formula & space group & case & theory & remark & result \\
\hline
MgZn$_2$ & C2/m & - & MACE-MPA-0 (machine-learned potential) & - & relative energy vs. the P63/mmc polymorph 82.40 meV atom⁻¹ \\
Li2AgBi & F-43m & +1.5% uniaxial strain along [001], other dimensions held & r²SCAN & - & mean nearest-neighbour (NN) spacing 2.951 Å; shortest bond length from Ag to its first coordination sphere 2.951 Å; distance from Ag to its farthest first-shell neighbor 2.951 Å \\
Mg$_2$SbI & R3m & - & SevenNet-l3i5+D3(BJ) (machine-learned potential) & - & bulk modulus K 29 GPa \\
Sc3YIn2N6 & C2/m & - & LDA & - & ⟨d⟩ from the Y site to its 6 NNs 2.294 Å \\
AgMn$_4$O$_8$ & R$\bar{3}$m & uniaxial ε_[11$\bar{2}$0] = +2.4%, ε$_⊥$ = 0 & MACE-MPA-0 (machine-learned potential) & - & total energy per atom referenced to zero strain 1.930 meV atom⁻¹; uniaxial tensile stress (negative in compression) 3.742 GPa \\
NiCuAl & I4mm & -1% isotropic strain within the (100) plane & PET-OMat-S (machine-learned potential) & - & volume per atom 12.0 Å³ per atom \\
WCo$_7$ & Pmm2 & +1.5% equibiaxial strain in (100), other strain components zero & GGA-PBE & doubtful & total energy per atom referenced to zero strain 7.632 meV atom⁻¹ \\
ordered W$_{0.25}$Mo$_{0.75}$O$_2$ & P$\bar{6}$m2 & +1% uniaxial deformation along [1$\bar{1}$00] & LDA & - & theoretical energy gap 0.43 eV \\
NaKH2S2 & Pccm & on the lattice of NaAgH2S2 & GGA-PBE & doubtful & harmonic average of the effective mass of holes over crystal directions 5.592 m_0 \\
K$_4$HgP$_2$ & R$\bar{3}$m & - & HSE06@PBE & - & theoretical energy gap 1.65 eV \\
A15 Ta$_3$Au & - & +1.5% isotropic strain within the (110) plane & WC & - & electronic density of states near the Fermi level (within about 0.2 eV) 1.376 states/eV per atom \\
Zr3V3C4 & P3m1 & - & optB88-vdW & - & total magnetic moment per atom 0.19 μ_B/atom \\
Ba$_4$Nb$_2$O$_9$ & P6$_3$/m & +0.8% isotropic strain within the (0001) plane & PET-MAD-S 1.6 (machine-learned potential) & - & volume per atom 17.8 Å³ per atom \\
SbAlSe$_2$Te & - & 2D form & MACE-MPA-0 (machine-learned potential) & - & E$_f$ -0.39 eV/atom \\
HfWTi$_2$O$_8$ & Imm2 & - & r²SCAN & - & distance from Ti to its farthest first-shell neighbor 2.022 Å \\
Zr$_4$VC$_5$ & R$\bar{3}$m & - & GGA-PBEsol & - & lattice constant a 3.237 Å; cell length c 39.38 Å; density ρ 6.634 g/cm3; mean nearest-neighbour (NN) spacing 2.271 Å; shortest bond length from V to its first coordination sphere 2.176 Å; distance from V to its farthest first-shell neighbor 2.176 Å \\